DFT results

Task: estimate the DFT (LDA) result for a neutral vacancy on the Cd sublattice (V(Cd)) (site 3 of 4) in ordered CdS₀.₂₅Se₀.₅Te₀.₂₅ (#6) (pure-element reservoirs, 32-atom supercell) (remark: doubtful: it includes the strain energy of another functional's geometry).
Answer: formation energy 3.29 eV

Task: estimate the DFT-PBEsol result for a neutral As vacancy (site 5 of 6) in Ga7AlAs8 (Pm) (32-atom cell, from the pure elements).
Answer: formation energy 3.11 eV

Task: estimate the DFT-PBE result for a neutral vacancy on the O sublattice (V(O)) in γ-lithium aluminate (pure-element reservoirs, 32-atom supercell) (remark: doubtful: it includes the strain energy of another functional's geometry).
Answer: formation energy 6.10 eV

Task: estimate the DFT-r2SCAN result for a neutral vacancy on the Si sublattice (V(Si)) (site 5 of 5) in Co₄NiSi₁₀ (#2) (pure-element reservoirs, 30-atom supercell) (remark: doubtful: it includes the strain energy of another functional's geometry).
Answer: formation energy 2.53 eV

Task: estimate the PET-OMAD-S (machine-learned potential) result for a neutral Al-on-In antisite defect (Al(In)) (site 3 of 5) in AlIn₅P₆ (#1) (pure-element reservoirs, 24-atom supercell).
Answer: formation energy -0.69 eV

Task: estimate the rSCAN result for a neutral vacancy on the O sublattice (V(O)) (next to 2 Ru and 1 Ti) in O₄RuTi (#113) (pure-element reservoirs, 24-atom supercell) (remark: doubtful: it includes the strain energy of another functional's geometry).
Answer: formation energy 3.85 eV

Q: What does DFT-r2SCAN give for a neutral vacancy on the Sn sublattice (V(Sn)) in ordered Sn₀.₁₂₅Ge₀.₈₇₅ (#38) (in the tin-rich limit, using a cell of 32 atoms)?
A: The formation energy is 2.37 eV.

Task: estimate the SevenNet-l3i5 (machine-learned potential) result for a neutral O vacancy (next to 1 Ge, 1 Hf and 1 Si) in HfGe2SiO8 (Cmmm) (24-atom cell, from the pure elements).
Answer: formation energy 4.46 eV

Q: What does rev-vdW-DF2 give for a neutral Zr vacancy (site 1 of 2) in HfZr4N5 (C2/m) (30-atom cell, from the pure elements) (remark: doubtful: it includes the strain energy of another functional's geometry)?
A: The formation energy is 2.91 eV.

Task: estimate the MACE-MPA-0 (machine-learned potential) result for a neutral O vacancy (4-fold site) in Hf2ZrTiO8 (I-4) (24-atom cell, from the pure elements).
Answer: formation energy 5.22 eV

Q: What does DFT-PBEsol give for a neutral Li vacancy (13-fold site) in Li15Si4 (I-43d) (38-atom cell, Li-rich)?
A: The formation energy is 1.33 eV.

Task: estimate the DFT-PBEsol result for a neutral Fe-on-Al antisite defect (Fe(Al)) (14-fold site) in Al₈Fe₄Y (#139) (pure-element reservoirs, 26-atom supercell).
Answer: formation energy 0.90 eV

Task: estimate the rev-vdW-DF2 result for a neutral Te-on-Ge antisite defect (Te(Ge)) in BiGeSbTe₄ (#160) (pure-element reservoirs, 28-atom supercell).
Answer: formation energy 0.95 eV

Task: estimate the PET-OMat-S (machine-learned potential) result for a neutral S vacancy (site 5 of 6) in a sheet of PdTaNbS6 (27-atom cell, from the pure elements).
Answer: formation energy 1.34 eV

Q: What does MACE-MPA-0 (machine-learned potential) give for a neutral Hf vacancy in anatase HfO2 (I41/amd) (30-atom cell, Hf-rich)?
A: The formation energy is 16.39 eV.

Q: What does DFT-PBE give for the neutral Mo self-interstitial (Moᵢ) in CdMoO₆Si (#149) (pure-element reservoirs, 27-atom supercell) (remark: doubtful: it includes the strain energy of another functional's geometry)?
A: The formation energy is 2.51 eV.

Q: What does PET-OMAD-S (machine-learned potential) give for a neutral Sb-on-As antisite defect (Sb(As)) (site 2 of 3) in ordered GaP₀.₁₂₅As₀.₇₅Sb₀.₁₂₅ (#25) (pure-element reservoirs, 32-atom supercell)?
A: The formation energy is 0.60 eV.

Q: What does PBE+D3(BJ) give for a neutral Mo-on-Ta antisite defect (Mo(Ta)) (site 1 of 2) in ordered TaW₀.₅Mo₀.₅S₄ (#25) (pure-element reservoirs, 24-atom supercell)?
A: The formation energy is 0.41 eV.

Q: What does SevenNet-l3i5+D3(BJ) (machine-learned potential) give for a neutral vacancy on the S sublattice (V(S)) (next to 3 Hf) in ordered Hf₀.₅Zr₀.₅S₂ (#164) (+1.5% biaxial (0001) strain, 24-atom supercell, elemental reference states)?
A: The formation energy is 3.78 eV.

Task: estimate the DFT-PBE result for a neutral N-on-Ge antisite defect (N(Ge)) (site 2 of 3) in ordered Sn₀.₅Ge₁.₅SiN₄ (#6) (pure-element reservoirs, 28-atom supercell).
Answer: formation energy 7.62 eV

Task: estimate the DFT-PBEsol result for a neutral vacancy on the W sublattice (V(W)) in ω-tungsten diboride (in the boron-rich limit, using a cell of 48 atoms) (remark: doubtful: it includes the strain energy of another functional's geometry).
Answer: formation energy 1.43 eV

Task: estimate the PW91 result for a neutral Cu interstitial in Ag10SbPS8 (Cm) (40-atom cell, from the pure elements) (remark: doubtful: it includes the strain energy of another functional's geometry).
Answer: formation energy 1.02 eV

Task: estimate the DFT-PBEsol result for a neutral vacancy on the Mg sublattice (V(Mg)) in MgW (#65) (in-plane strain: -1.5% biaxial, plane: (001), cell size: 36 atoms, μ_Mg at the Mg-rich limit).
Answer: formation energy 0.71 eV

Task: estimate the DFT-PBE result for a neutral Fe-on-Bi antisite in rhombohedral BiFeO3 (R3c) (30-atom cell, from the pure elements).
Answer: formation energy 1.16 eV